Within r²SCAN, the (041) face of Y-Mg-Au compound YMg2Au [Cmcm, No. 63] is found to have an E_surf of 1.09 J/m^2.
The (10-10) face of Hf3NSi3TaW [P-6c2, No. 188] was studied in r²SCAN, where its E_surf equals 2.25 J/m^2.
The (10-10) face of hafnium niobium silicide (Hf3Nb2Si3) [P63/mcm, No. 193] was studied in r²SCAN, where its E_surf equals 2.44 J/m^2.
The (011) face of palladium ruthenium iridium telluride (PdRuIr2Te8) [P-1, No. 2] was studied in r2SCAN+rVV10, where its E_surf equals 0.90 J/m^2.
The (011) surface of InVO4 [P-1] was studied in r2SCAN+rVV10, where its E_surf equals 0.78 J/m^2.
Within r2SCAN+rVV10, the (31-1) surface of In3Te2Se2 [C2/m] is found to have an E_surf of 0.36 J/m^2.
The (110) face of B2GeTaW4 [I4/mcm, No. 140] was studied in r²SCAN, where its E_surf equals 2.81 J/m^2.
The (110) face of lithium aluminum antimonide (Li3Al3Sb4) [P-42m, No. 111] was studied in r2SCAN+rVV10 (remark: may be polar), where its E_surf equals 0.67 J/m^2.